Formula & Symmetry & Functional & Debye characteristic temperature from elastic data [K] \\
\hline
Zr$_{3}$S & Cmcm, No. 63 & PBEsol & 364.8 \\
PbCdSn$_{2}$SeS$_{3}$ & Cm, No. 8 & PBEsol & 229.3 \\
InGa$_{4}$As$_{2}$Sb$_{3}$ & R3m, No. 160 & PBEsol & 260.1 \\
Fe5Co2Ni5 & C2/m & EAM (force field) & 368.8 \\
K$_{4}$ZnAsP & R3m, No. 160 & MACE-MPA-0 (machine-learned potential) & 189.9 \\
MnIrSi2 & C2/m & PBEsol & 468.7 \\
LaY$_{3}$Hf$_{3}$ZrO$_{14}$ & R$\bar{3}$m, No. 166 & SevenNet-0 (machine-learned potential) & 482.0 \\
BaSrIn$_{2}$I$_{6}$ & R3, No. 146 & PBEsol & 73.63 \\